DFT results

rev-vdW-DF2//r2SCAN+rVV10 run on H-terminated Ge(001)-(2×1) except at the reaction site, reaction GeH3CH3(g) → GeH2CH3* + H* (dissociative adsorption) at the two atoms of one dimer (bare Ge and bare Ge), 2.56 nm² simulation cell (remark: not checked against measurements) finished: adsorption energy of the reactant before it reacts (negative values mean binding) = -0.47 eV, reaction energy relative to the separated reactants = -1.50 eV
rev-vdW-DF2//r2SCAN+rVV10 run on dimerized Si(100)-(2×1) with one terminal Si-H bond per dimer atom, etch step (*Si)2(*SiH)Si• + SF4(g) → (*Si)2(*SiH)SiF + SF3(g) (the dangling bond taking F from SF4), lateral cell size: 1.18 nm² (remark: not checked against measurements) finished: ΔE_ads prior to reaction (< 0 when bound) = -0.59 eV, relative energy of the adsorbed product state (separated reactants = 0) = -2.05 eV